1. N vacancy with added F near the interface of SiO2 on the polar faces of GaN, 1.3 Å into the GaN from its (0001) gallium-face interface with SiO$_{2}$ (interface 1): hybrid DFT (HSE06) (remark: one site in one model; the defect moves or rebonds away from this site; includes a wider rearrangement of the stack; not checked against measurements) binding energy (positive if bound) relative to interstitial F 4.9 Å into the GaN (Fermi level at the CBM of GaN) 2.48 eV
2. Cl + Hg system (two neutral atoms in free space), lowest state found, E(AB) − E(A) − E(B): scalar-relativistic MP2 (remark: not checked against measurements) E$_{int}$ at R = 0.45 Å 2640.6 eV, E$_{int}$ at R = 0.5 Å 1918.8 eV, E$_{int}$ at R = 0.6 Å 1083.7 eV, E$_{int}$ at R = 0.7 Å 646.0 eV, E$_{int}$ at R = 0.8 Å 388.4 eV, E$_{int}$ at R = 0.9 Å 237.7 eV
3. rhombohedral antimony telluride, Si on the Sb site: hybrid DFT (HSE06) minimum Si–Te interatomic distance in charge state -1 2.77 Å, magnitude of the Si displacement from its lattice site for defect charge -1 0.02 Å
4. gaseous GeS, name: germanium monosulfide: r²SCAN-D4//ωB97X-D3(BJ) (remark: this method's mean absolute error is over its lab check's limit) vertical IE 10.30 eV
5. WSi2, step along [1-10] on the (110) surface, C11b structure, unreconstructed, one layer high, from the vicinal (3 3 -2) surface with terraces 11.7 Å wide, third lowest-energy edge termination in PBEsol at midway chemical potentials, whose least coordinated atom is W with 5 neighbours, with 1 fewer Si atom per period than the crystal and its terraces would have: LDA on rescaled PBEsol geometries (remark: the same calculation in r2SCAN+rVV10 missed its lab check; the unreconstructed terrace may be unstable against steps) ledge energy per edge period with μ at the mean of its pure-element bounds 1877 meV, step energy per unit length at chemical potentials midway between the pure-element limits 415.6 meV/Å, step formation energy per period in the W-rich limit (μ_W of pure W) 1553 meV, step formation energy per period in the Si-rich limit (μ_Si of pure Si) 2201 meV
6. wurtzite AlN with In on 41.7% of the cation sites, stress-free, one quasi-random Al28In20N48 cell: DFT (r2SCAN) (remark: not checked against measurements) a-axis lattice constant 3.283 Å, c-axis lattice constant 5.298 Å
7. acetylacetone (enol) adsorbed on fluorinated bixbyite Y2O3(111), with 3.1 bridging F per nm², molecular adsorption, coverage 0.52 nm⁻²: r²SCAN+rVV10 (remark: at best metastable, as a reacted form is lower in r2SCAN+rVV10) min. d(C–Y), adsorbate C to surface Y 2.71 Å, min. d(O–Y), adsorbate O to surface Y 2.36 Å, min. d(C–O), adsorbate C to surface O 1.45 Å
8. amorphous InGaZnO4 of low density (5.53 g/cm³), In atom (bonded to 5 O; 2.74 Å from the defect) at an O vacancy holding two H (charge +2; as one H on metal and a hydroxyl; the missing O was bonded to 2 In and 1 Zn; nearest metals In at 2.1 Å, In at 2.1 Å, Zn at 2.6 Å, Zn at 3.6 Å and Zn at 3.6 Å): HSE06 on r²SCAN geometries (remark: such values missed their lab check, which had only other elements; a learned potential made the glass; the sign means little, as η is near 1) ¹¹⁵In quadrupole coupling C_Q (eQV_zz/h) 147 MHz
9. interstitial O near the interfaces of HfO$_{2}$ over SiO$_{2}$ on Si(110), 0.7 Å into the amorphous SiO2 from interface 3, the second interface of SiO2 with HfO2, bonded to 1 Hf + 1 O at charge 0, bonded to 3 Hf at charge -2: TASK (remark: one site in one model; one charge is only metastable; a lower state of another sort isn't counted; the same calculation in HSE06 missed its lab check) energy of the 0/-1 charge transition level above the valence-band maximum of silicon -1.90 eV
10. LaSi$_{2}$ (lanthanum disilicide) (I4$_{1}$/amd, no. 141), substitutional Cl (Cl_Si) in the off-centre configuration: DFT (PBEsol) (remark: not checked against measurements) relative formation energy of Cl (most stable site = 0) under extreme La-rich conditions, at which a native defect forms at no energy cost 0.00 eV, relative formation energy of Cl (most stable site = 0) under extreme Si-rich conditions, at which a native defect forms at no energy cost 1.53 eV, ΔE$_{f}$ relative to the most stable Cl site (midpoint chemical potentials) 0.00 eV
11. zinc-blende GaAs (F-43m), Nb on Ga's site, neutral, 2 unpaired electrons, 1e20 defects/cm³: HSE06 (partly with r²SCAN force constants) + T-matrix and Boltzmann transport (remark: the same calculation in r2SCAN missed its lab check; leaves out scattering by the defect's spin or reorientation; from a small supercell, whose images affect the defect strongly) mean phonon-defect scattering rate at 0.5 THz (mass perturbation only) 0.0012 ns⁻¹, mean phonon-defect scattering rate at 1 THz (mass perturbation only) 0.024 ns⁻¹, mean phonon-defect scattering rate at 1.5 THz (mass perturbation only) 0.22 ns⁻¹, mean phonon-defect scattering rate at 2 THz (mass perturbation only) 2.1 ns⁻¹, mean phonon-defect scattering rate at 3 THz (mass perturbation only) 3.5 ns⁻¹, mean phonon-defect scattering rate at 4 THz (mass perturbation only) 0.58 ns⁻¹
12. Pt(111) at a terrace loading of 0.9 Br/nm², etch step *PtBr + *Br → PtBr2(g) (the Pt is an adatom, and takes Br from the terrace), in-plane supercell area: 1.07 nm2: rev-vdW-DF2//r²SCAN+rVV10 (remark: not checked against measurements; its electronic state is in doubt) ΔE$_{rxn}$ before desorption of the products -0.20 eV
13. Ta (tantalum) (Im-3m, no. 229), hop of a single Si impurity into an adjacent Ta vacancy, jump distance 2.86 Å, fractional displacement (0.5, 0.5, 0.5): r²SCAN + a wind-force scattering model (remark: this method missed its lab check; its sign is often wrong in transition metals) wind effective charge–resistivity product K for current along the hop direction (negative if the atom is pushed with the electrons) 103 micro-ohm cm
14. RP Sr$_{4}$Zr$_{3}$O$_{10}$, P21/c, zero stress, ideal RP cell axes, a ≤ b: DFT (LDA) (remark: the same calculation in PBEsol on the r2SCAN+rVV10 structure missed its lab check; the Ruddlesden-Popper cell can't hold tilts that may lower it) electronic contribution to the permittivity along a 4.46, ion-clamped dielectric constant along b 4.46, high-frequency dielectric constant along c 4.41
15. reaction HfCl$_{4}$(OH$_{2}$)(g) + e⁻ → HfCl$_{4}$⁺(g) + H$_{2}$O(g) + 2e⁻: ωB97M-V//ωB97X-D3(BJ) (remark: not checked against measurements) thermodynamic threshold energy at 0 K 12.06 eV
16. gas-phase oxidative addition of CH$_{3}$CH$_{2}$I to RhCl(CO) to form Rh(C$_{2}$H$_{5}$)ClI(CO): ωB97X-D3(BJ) standard entropy of activation at 298 K (p° = 1 bar) on the triplet surface with respect to infinitely separated reactants -145.0 J/(mol K), change in zero-point energy on going from the free reactants to the triplet transition state -5.8 kJ mol⁻¹
17. oxygen vacancy near the a-HfO$_{2}$/a-SiO$_{2}$ interface, 1.5 Å into the amorphous SiO2 from interface 1, total charge 0, reaction: the O vacancy + H2 → 2 H on its cations: r²SCAN + harmonic transition-state theory (remark: one path at one site in one model; the H2 is bound to the site; only H's modes are counted; no tunnelling; not checked against measurements) kinetic isotope effect on the reverse rate constant, k$_{H}$/k$_{D}$, at 125 °C 1.9, kinetic isotope effect on the reverse rate constant, k$_{H}$/k$_{D}$, at 400 °C 1.6
18. polar orthorhombic (Pca21) ZrO2 with Al on 6.25% of the cation sites and compensating vacancies on 1.56% of the O sites, (111) film at 0% biaxial strain, one quasi-random Zr30Al2O63 cell, lowest unconstrained path found for polarization reversal in 32 formula units: DFT (r2SCAN) (remark: not checked against measurements) ΔE$_{sw}$ (switching barrier) 21.3 meV per formula unit
19. single Ga-for-Ti substitution 1.3 Å under the Al-terminated (110) face of γ-phase TiAl, Miller indices refer to the four-atom cell: BEEF-vdW on rescaled rev-vdW-DF2 geometries (remark: the same calculation in rev-vdW-DF2 missed its lab check on pure metals) ΔE$_{sub}$ (Ga from GaH$_{3}$(g) − 3/2 H$_{2}$(g), Ti to Ti(s)) -1.45 eV, energy change on moving the impurity to this site from an equivalent site 4.2 Å below the surface -0.22 eV
20. clean monoclinic HfO$_{2}$(001), ordered monolayer of the thiol C12H23F3S (R-SH → RS* + H*, R = 12,12,12-trifluorododecyl, H* on a surface anion), areal density 3.79 nm⁻², 1-molecule supercell: optB88-vdW on rev-vdW-DF2 geometries (remark: not checked against measurements) ΔE$_{rxn}$ per molecule (vs uncoated surface + gas, negative if favourable) -2.86 eV
21. CCHCC on Ru(10-11): r²SCAN+rVV10//rev-vdW-DF2 (remark: the same calculation in rev-vdW-DF2 missed its lab check) formation energy with CH$_{4}$(g) and H$_{2}$(g) as reference states 4.56 eV
22. hydroxylated α-Al$_{2}$O$_{3}$(0001) surface with 15.3 bridging OH groups per nm², Cl atom (in HCl, which has no bond to the surface; bonded to H; accepting an H bond from O, donating an H bond to O) of reacted PCl3 (split into Cl2P (on O) and HCl (with H from the slab, with no bond to the surface)), coverage 0.73 × 10¹⁴ cm⁻²: r²SCAN on r²SCAN+rVV10 geometries (remark: other products may be lower) ground-state q$_{Bader}$(Cl) -0.56 e, final-state partial charge on Cl from Bader analysis, including the charge of the core hole 0.15 e, adsorbate's uptake of Bader electrons in response to core ionisation (overstates the charge transfer) 0.17
23. a free-standing (001) film of 10 cation layers cut from rutile (P42/mnm) TiO2, bare: r²SCAN+rVV10 (remark: not checked against measurements) ECoN in cation layer 1 from the surface (mean of both sides) 3.9, ECoN in cation layer 2 from the surface (mean of both sides) 4.8, ECoN in cation layer 3 from the surface (mean of both sides) 5.2, ECoN in cation layer 4 from the surface (mean of both sides) 5.4, ECoN in cation layer 5 from the surface (mean of both sides) 5.5
24. lone Rh adatom at a square-microfaceted A step on Cu(111): transition-state theory on r²SCAN+rVV10 (remark: this method missed its lab check on barriers; the adatom is metastable, as it's lower once it enters or rearranges the surface; the prefactor is assumed, and may be tenfold off) step-down rate per path via exchange with a step-edge atom at 25 °C 6.9e+10 s⁻¹